compound	symmetry	case	theory	remark	result	experiment
trigonal Sr2ZrVS6	P-3m1, no. 164	at 4.5 gigapascals	LDA	-	near-Fermi-level density of states (DOS, window half-width ≈ 0.2 eV) 0.333 states/eV per atom	-
NbTaSi2	P4/mmm	-	PBEsol	-	near-Fermi-level density of states (DOS, window half-width ≈ 0.2 eV) 0.630 states/eV per atom; Fermi-surface average of vF 5.503 10⁵ m/s; Voigt–Reuss–Hill shear modulus 65.81 GPa; E_VRH 174.5 GPa; elastic constant C11 254.5 GPa; elastic constant C12 198.6 GPa	-
NaCl-type ZnS	-	-	PBE	doubtful	near-Fermi-level density of states (DOS, window half-width ≈ 0.2 eV) 0.119 states/eV per atom	-
NiAs-type MnTe	-	under uniaxial strain of -3% in the [0001] direction	LDA	doubtful	near-Fermi-level density of states (DOS, window half-width ≈ 0.2 eV) 0.363 states/eV per atom	-
rhombohedral Sc2SeTe2	R-3m, no. 166	-	rev-vdW-DF2	doubtful	near-Fermi-level density of states (DOS, window half-width ≈ 0.2 eV) 0.077 states/eV per atom	-
hexagonal Ti3Co3Ge2Si	P-6, no. 174	-	PBE	-	near-Fermi-level density of states (DOS, window half-width ≈ 0.2 eV) 0.763 states/eV per atom	-
Sr2RuSnO6	P4/mmm	-	PBEsol	doubtful	near-Fermi-level density of states (DOS, window half-width ≈ 0.2 eV) 0.392 states/eV per atom; spin polarisation near the Fermi level 8.00 %; max. atomic spin moment ms 0.965 μB	-
orthorhombic AgCu2Sn	Pmn21, no. 31	-1% isotropic strain within the (001) plane	LDA	-	near-Fermi-level density of states (DOS, window half-width ≈ 0.2 eV) 0.284 states/eV per atom	-
HfZrNb2N4	Pmm2	-1% biaxial strain in the (001) plane	r²SCAN+rVV10	-	near-Fermi-level density of states (DOS, window half-width ≈ 0.2 eV) 0.413 states/eV per atom	-
trigonal ordered TiS1.5Se0.5	P3m1, no. 156	-	r²SCAN+rVV10	-	near-Fermi-level density of states (DOS, window half-width ≈ 0.2 eV) 0.166 states/eV per atom	-
cubic MnRhNiGe	F-43m, no. 216	lattice fixed to that of MnRhNiSn	RPBE	-	near-Fermi-level density of states (DOS, window half-width ≈ 0.2 eV) 0.934 states/eV per atom; Fermi-surface average of vF 3.188 10⁵ m/s; spin polarisation near the Fermi level -37.09 %; max. atomic spin moment ms 4.007 μB	-
orthorhombic RuNiPd	Fmm2, no. 42	-	PBE	-	near-Fermi-level density of states (DOS, window half-width ≈ 0.2 eV) 1.696 states/eV per atom; Fermi-surface average of vF 2.838 10⁵ m/s; spin polarisation near the Fermi level -12.09 %; max. atomic spin moment ms 0.416 μB	-
monoclinic ordered IrSi0.25Ge0.75	Pm, no. 6	lattice fixed to that of Ni4SiGe3	PBEsol	-	near-Fermi-level density of states (DOS, window half-width ≈ 0.2 eV) 0.496 states/eV per atom	-
LaCo2Ge2	I4/mmm	at 8 GPa	r2SCAN	doubtful: the average over energy may be far from the value at the Fermi level itself, and can even change the other way	near-Fermi-level density of states (DOS, window half-width ≈ 0.2 eV) 0.584 states/eV per atom	-
monoclinic TiVGe2Si2	C2, no. 5	+3.6% shear deformation between [010] and [100]	r2SCAN	-	near-Fermi-level density of states (DOS, window half-width ≈ 0.2 eV) 0.340 states/eV per atom; E_strain 6.458 meV per atom; τ_shear 4.053 GPa	-
TiMoSe3Te	-	atomically thin sheet	optB88-vdW	-	near-Fermi-level density of states (DOS, window half-width ≈ 0.2 eV) 0.564 states/eV per atom	-
rhombohedral TiNbCN	R3m, no. 160	+3.38% shear deformation between [1-100] and [0001]	LDA	-	near-Fermi-level density of states (DOS, window half-width ≈ 0.2 eV) 0.333 states/eV per atom; E_strain 8.270 meV per atom; τ_shear 7.812 GPa	-
orthorhombic Zn3Pt3Si2	Pmmm, no. 47	at 4 gigapascals	PBEsol	-	near-Fermi-level density of states (DOS, window half-width ≈ 0.2 eV) 0.289 states/eV per atom	-
trigonal ZrWSi	P3m1, no. 156	-	PBE	-	near-Fermi-level density of states (DOS, window half-width ≈ 0.2 eV) 0.552 states/eV per atom; Fermi-surface average of vF 3.823 10⁵ m/s; Voigt–Reuss–Hill shear modulus 35.83 GPa; E_VRH 99.45 GPa; elastic constant C11 194.6 GPa; elastic constant C12 99.23 GPa	-
tetragonal MoTiN2	P4/mmm, no. 123	-	PBE	doubtful	near-Fermi-level density of states (DOS, window half-width ≈ 0.2 eV) 0.591 states/eV per atom	-
orthorhombic Cr3Si4As2	C222, no. 21	-	PBEsol	-	near-Fermi-level density of states (DOS, window half-width ≈ 0.2 eV) 0.619 states/eV per atom; spin polarisation near the Fermi level 38.17 %; max. atomic spin moment ms 0.922 μB	-
orthorhombic Ru3Mo2NiCu2	C222, no. 21	lattice fixed to that of Ru3Co2NiCu2	WC	-	near-Fermi-level density of states (DOS, window half-width ≈ 0.2 eV) 0.879 states/eV per atom	-
cubic Sn7C	P-43m, no. 215	-4.5% isotropic strain within the (001) plane	PBEsol	-	near-Fermi-level density of states (DOS, window half-width ≈ 0.2 eV) 0.347 states/eV per atom; E_strain 18.69 meV per atom; ⟨σ∥⟩ (tension positive) -2.320 GPa	-
hexagonal Na2AgSn	P63/mmc, no. 194	under uniaxial strain of +2.25% in the [0001] direction	PBE+D3(BJ)	-	near-Fermi-level density of states (DOS, window half-width ≈ 0.2 eV) 0.530 states/eV per atom; E_strain 1.539 meV per atom; axial stress under uniaxial loading (tensile positive) 0.721 GPa	-
orthorhombic RuCoNi3Al5	Amm2, no. 38	-	r²SCAN+rVV10	-	near-Fermi-level density of states (DOS, window half-width ≈ 0.2 eV) 0.309 states/eV per atom; spin polarisation near the Fermi level -1.18 %; max. atomic spin moment ms 1.114 μB	-
tetragonal BiSbO4	P-4m2, no. 115	at 5 gigapascals	optB88-vdW	-	near-Fermi-level density of states (DOS, window half-width ≈ 0.2 eV) 0.279 states/eV per atom	-
tetragonal ordered Nb0.5Ta0.5O2	I-4m2, no. 119	-	PBEsol	-	near-Fermi-level density of states (DOS, window half-width ≈ 0.2 eV) 0.254 states/eV per atom	-
orthorhombic SrBi	Cmcm, no. 63	-	WC	-	near-Fermi-level density of states (DOS, window half-width ≈ 0.2 eV) 0.742 states/eV per atom; Fermi-surface average of vF 4.225 10⁵ m/s	-
Co	I4/mmm	-	PBE	-	near-Fermi-level density of states (DOS, window half-width ≈ 0.2 eV) 1.211 states/eV per atom; Fermi-surface average of vF 3.684 10⁵ m/s; spin polarisation near the Fermi level -76.46 %; max. atomic spin moment ms 1.751 μB	Co (phase not stated): ordered moment = 1.71 μB (for Co, spin moment, 3d plus 4s, neutron diffraction)
rhombohedral MgSiPAs	R3m, no. 160	-1.5% isotropic strain within the (0001) plane	AM05	-	near-Fermi-level density of states (DOS, window half-width ≈ 0.2 eV) 0.384 states/eV per atom; Fermi-surface average of vF 3.732 10⁵ m/s	-
tetragonal ZrNbN2	P4/mmm, no. 123	-	PBEsol	-	near-Fermi-level density of states (DOS, window half-width ≈ 0.2 eV) 0.459 states/eV per atom; Fermi-surface average of vF 8.011 10⁵ m/s	-
Li2PbNAs	P4/mmm	-0.5% biaxial strain in the (001) plane	WC	-	near-Fermi-level density of states (DOS, window half-width ≈ 0.2 eV) 0.567 states/eV per atom	-